Within HSE06 hybrid DFT, the chlorine interstitial in Al7BN8 (Cm, #8) (atomically ordered alloy) (remark: the guest may have taken a host atom's site) is found to have a distance from the Cl atom to its nearest neighbour, Al (charge +3) of 2.20 Å, a distance from the Cl atom to its nearest neighbour, Al (charge +2) of 2.19 Å and a distance from the Cl atom to its nearest neighbour, Al (charge +1) of 2.19 Å.
Within HSE06 hybrid DFT, the chlorine interstitial in ordered Sc0.125Al0.875N (Cm, #8) (atomically ordered alloy) (remark: the guest may have taken a host atom's site) is found to have a distance from the Cl atom to its nearest neighbour, Al (charge +3) of 2.29 Å and a distance from the Cl atom to its nearest neighbour, Al (charge +2) of 2.30 Å.
Cl on As's site in CuAu-ordered GaAlAs2 (P-4m2) (an ordered alloy) was studied in r2SCAN meta-GGA, where its distance from the Cl atom to its nearest neighbour, Al (charge +2) equals 2.44 Å, its displacement of the Cl atom from the lattice site (charge +2) equals 0.24 Å, its distance from the Cl atom to its nearest neighbour, Al (charge 0) equals 2.31 Å, its displacement of the Cl atom from the lattice site (charge 0) equals 1.05 Å, its distance from the Cl atom to its nearest neighbour, Al (charge -1) equals 2.30 Å and its displacement of the Cl atom from the lattice site (charge -1) equals 1.12 Å.